Task: estimate the G₀W₀@r2SCAN + r2SCAN relaxation energies result for interstitial Cl in rutile MgF2 (space group P42/mnm) (remark: a lower state may be missing; the guest may have taken a host atom's site; a charge may not be stable; an unsure finite-size correction; the carriers may be the host's own; the host's gap may be too narrow; not converged with the cell's size; not checked against measurements).
Answer: charge-state transition level (2+/3+) referenced to the VBM 1.77 eV

Q: What does DFT-r2SCAN give for a substitutional barium impurity at the hafnium site (Ba_Hf) in baddeleyite-type hafnium(IV) oxide (net spin 1 μB at charge +1 and 0 μB at charge 0) (remark: this method missed its lab check)?
A: The charge-state transition level (0/1+) referenced to the VBM is 0.14 eV and the charge-state transition level (0/1+) under the CBM is 4.44 eV.

Q: What does DFT-HSE06 give for B on Si's site next to a vacancy of O in alpha-quartz SiO2 (space group P3221) (net spin 0 μB at charge +1 and 1 μB at charge 0, in a metastable form at charge +1)?
A: The charge-state transition level (0/1+) referenced to the VBM is 3.67 eV and the charge-state transition level (0/1+) under the CBM is 4.15 eV.

Task: estimate the r2SCAN with HSE06 band edges result for a substitutional cobalt impurity at the scandium site (Co_Sc) in ScAl7N8 (space group Cm) (an ordered alloy) (remark: less sure for a partly filled d or f shell; the host's gap may be too narrow; this method missed its lab check).
Answer: charge-state transition level (1+/2+) referenced to the VBM 0.91 eV, charge-state transition level (1+/2+) under the CBM 4.43 eV, charge-state transition level (0/1+) referenced to the VBM 1.40 eV, charge-state transition level (0/1+) under the CBM 3.94 eV, charge-state transition level (1-/0) referenced to the VBM 2.69 eV and charge-state transition level (1-/0) under the CBM 2.65 eV

Task: estimate the DFT-r2SCAN result for a complex of the nitrogen interstitial and substitutional arsenic (N_i–As_Si) in elemental silicon-I (in its lowest form at each charge) (remark: the pair may not be bound; one charge would lose its carrier to a band).
Answer: charge-state transition level (0/2+) referenced to the VBM -0.07 eV, pressure coefficient of ε(+2/0) − EV 6 meV/GPa and pressure derivative of the (+2/0) level depth below the conduction-band minimum -24 meV/GPa

Q: What does DFT-r2SCAN give for a substitutional cobalt impurity at the zirconium site (Co_Zr) in monoclinic zirconium(IV) oxide (in its lowest form at each charge) (remark: a doubtful electronic state; not checked against measurements)?
A: The charge-state transition level (1-/0) referenced to the VBM is 0.61 eV, the pressure coefficient of ε(0/-1) − EV is 13 meV/GPa and the pressure derivative of the (0/-1) level depth below the conduction-band minimum is -12 meV/GPa.

Task: estimate the DD-r2SCAN result for a substitutional tantalum impurity at the silicon site (Ta_Si) in 4H-carborundum (on the quasi-cubic site of Si, net spin 1 μB at charge 0 and 2 μB at charge -1).
Answer: charge-state transition level (1-/0) referenced to the VBM 3.28 eV and charge-state transition level (1-/0) under the CBM 0.22 eV

Q: What does DFT-r2SCAN give for interstitial Au in β-Si3N4 (space group P63/m) (in its lowest form at each charge) (remark: not checked against measurements)?
A: The charge-state transition level (1-/0) referenced to the VBM is 2.71 eV, the pressure coefficient of ε(0/-1) − EV is 0 meV/GPa and the pressure derivative of the (0/-1) level depth below the conduction-band minimum is 14 meV/GPa.

Q: What does G₀W₀@r2SCAN + r2SCAN relaxation energies give for the nickel interstitial (Ni_i) in wurtzite aluminium nitride (space group P63mc) (remark: a lower state may be missing; less sure for a partly filled d or f shell; a charge may not be stable; the host's gap may be too narrow; not converged with the cell's size; not checked against measurements)?
A: The charge-state transition level (2-/0) referenced to the VBM is 5.91 eV.

Q: What does DFT-r2SCAN give for a complex of the hydrogen interstitial and a substitutional germanium impurity at the aluminum site (H_i–Ge_Al) in α-aluminum(III) oxide (space group R-3c) (in its lowest form at each charge) (remark: not checked against measurements)?
A: The charge-state transition level (1-/0) referenced to the VBM is 4.94 eV, the pressure coefficient of ε(0/-1) − EV is 37 meV/GPa and the pressure derivative of the (0/-1) level depth below the conduction-band minimum is 13 meV/GPa.

Task: estimate the r2SCAN with HSE06 band edges result for Cr on B's site in cubic BAs (space group F-43m) (remark: less sure for a partly filled d or f shell; this method missed its lab check).
Answer: charge-state transition level (0/1+) referenced to the VBM 0.64 eV and charge-state transition level (0/1+) under the CBM 1.19 eV

Task: estimate the DFT-r2SCAN result for a complex of the hydrogen interstitial and a substitutional nitrogen impurity at the oxygen site (H_i–N_O) in monoclinic gallium sesquioxide (in its lowest form at each charge) (remark: the pair may not be bound; its two charges lie on unlike sites or axes; one charge would lose its carrier to a band; not checked against measurements).
Answer: charge-state transition level (2+/3+) referenced to the VBM -0.04 eV, pressure coefficient of ε(+3/+2) − EV -8 meV/GPa and pressure derivative of the (+3/+2) level depth below the conduction-band minimum 53 meV/GPa

Q: What does dielectric-dependent range-separated hybrid r2SCAN give for Ti interstitial within a freestanding 2H-WS2 monolayer (remark: the same atoms are lower as another defect; such values missed their lab check)?
A: The charge-state transition level (2-/1-) referenced to the VBM is 3.05 eV, the charge-state transition level (2-/1-) under the CBM is -0.12 eV and the (-1/-2) transition level referenced to vacuum is -3.38 eV.

Task: estimate the DFT-r2SCAN result for a gallium-site vacancy (V_Ga) in hexagonal gallium mononitride (net spin 1 μB at charge -2 and 0 μB at charge -3) (remark: this method missed its lab check).
Answer: charge-state transition level (3-/2-) referenced to the VBM 1.73 eV and charge-state transition level (3-/2-) under the CBM 0.63 eV

Task: estimate the DFT-HSE06 result for a substitutional phosphorus impurity at the oxygen site (P_O) in α-beryllium monoxide (remark: an unsure finite-size correction; the host's gap may be too narrow; not checked against measurements).
Answer: charge-state transition level (2+/5+) referenced to the VBM 2.42 eV and charge-state transition level (2+/5+) under the CBM 7.14 eV

Q: What does r2SCAN with HSE06 band edges give for interstitial Ru in hexagonal La2O3 (space group P-3m1) (remark: a lower state may be missing; less sure for a partly filled d or f shell; r2SCAN misplaces the host's 4f levels; a charge may not be stable; an unsure finite-size correction; the carriers may be the host's own; the host's gap may be too narrow)?
A: The charge-state transition level (5+/6+) referenced to the VBM is 0.08 eV and the charge-state transition level (5+/6+) under the CBM is 5.21 eV.